Calculated properties

* CH2OH adsorbed on Si-terminated hexagonal MoSi2(10-11): RPBE//rev-vdW-DF2 (remark: the same calculation in rev-vdW-DF2 missed its lab check; the surface itself rearranges) reaction energy to form it from the gases CH<sub>4</sub>, H<sub>2</sub>O and H<sub>2</sub> 1.59 eV
* Cl on O's site in amorphous InGaZnO4 of low density (5.53 g/cm³), mean over sites, Fermi level at the conduction band minimum, against ½Cl2 and ½O2: DD-PBE0 (remark: a learned potential made the glass; not checked against measurements; some of its traps are shallow in r2SCAN, and may ionise in a larger cell) E<sub>f</sub> (q = -1) 1.90 eV
* Ir(C2H4)2Cp adsorbed on Ir(211) precovered with 5.5 H per nm², in-plane cell area 1.82 nm²: optB88-vdW//rev-vdW-DF2 (remark: the same calculation in rev-vdW-DF2 missed its lab check on clean surfaces) formation energy (against Ir(C2H4)2Cp(g)) -2.50 eV, change in adsorption energy relative to the clean surface (positive = weaker binding) 1.01 eV
* c-C(CCH)CCHCHCH/Rh(211): rev-vdW-DF2 (remark: this method missed its lab check) formation energy (reference species: CH<sub>4</sub>(g), H<sub>2</sub>(g)) 6.43 eV
* adsorbed CHCCHCCH on Al/Ir-terminated IrAl(110): r2SCAN+rVV10//rev-vdW-DF2 (remark: the same calculation in rev-vdW-DF2 missed its lab check) formation energy (reference species: CH<sub>4</sub>(g), H<sub>2</sub>(g)) 6.84 eV
* RuH<sub>2</sub>(PF<sub>3</sub>)<sub>3</sub> adsorbate on RuAl(100), Al-terminated: optB88-vdW//rev-vdW-DF2 (remark: the same calculation in rev-vdW-DF2 missed its lab check) formation energy taking Ru(s), HF(g), PH<sub>3</sub>(g) and H<sub>2</sub>(g) as the reference states -8.08 eV
* nitrogen adatom on CN-precovered molybdenum (110) (5.3 × 10¹⁴ CN per cm²), in-plane cell area 1.12 nm²: rev-vdW-DF2 (remark: this method missed its lab check on clean surfaces; the layer rearranges into a higher form than its reference, and a lower one may exist) formation energy (reference species: NH<sub>3</sub>(g), H<sub>2</sub>(g)) -0.54 eV, change in adsorption energy relative to the clean surface (positive = weaker binding) 0.40 eV
* Al(CH<sub>3</sub>)Cl adsorbate on Al<sub>3</sub>Ti(110), Al-terminated: r2SCAN+rVV10//rev-vdW-DF2 (remark: the same calculation in rev-vdW-DF2 missed its lab check) formation energy taking Al(s), CH<sub>4</sub>(g), HCl(g) and H<sub>2</sub>(g) as the reference states -1.72 eV
* Ru(chd)(CO)2 adsorbed on Ru(10-15), chd: 1,3-cyclohexadiene: rev-vdW-DF2 (remark: this method missed its lab check; some starts fell apart, so it may be short-lived) formation energy taking Ru(s), CH<sub>4</sub>(g), H<sub>2</sub>O(g) and H<sub>2</sub>(g) as the reference states 5.64 eV
* CH3NHC adsorbed on Co(0001): RPBE//rev-vdW-DF2 (remark: the same calculation in rev-vdW-DF2 missed its lab check) reaction energy to form it from the gases CH<sub>4</sub>, NH<sub>3</sub> and H<sub>2</sub> 2.76 eV
* CH<sub>3</sub>CH(CH<sub>3</sub>)NC(CH<sub>3</sub>)NC(CH<sub>2</sub>)CH<sub>3</sub>* on Al-terminated θ-CuAl<sub>2</sub>(001): r2SCAN+rVV10//rev-vdW-DF2 (remark: the same calculation in rev-vdW-DF2 missed its lab check) reaction energy to form it from the gases CH<sub>4</sub>, NH<sub>3</sub> and H<sub>2</sub> 6.42 eV
* interstitial O in a non-crystalline In-Ga-Zn mixed oxide (In:Ga:Zn = 1:2:1 by moles of metal), at a site where it rests at charge 0 as a peroxide ion, with O bonded to Ga at 1.89 Å, Zn at 2.09 Å, and O bonded to Zn at 2.03 Å, In at 2.16 Å, Fermi level at the conduction band minimum, against ½O2: HSE06 (relaxed in HSE06) (remark: a learned potential made the glass; not checked against measurements, and a related check on crystals missed; one site in one model; a lower form of another sort isn't counted) E<sub>f</sub> (q = -1) 0.52 eV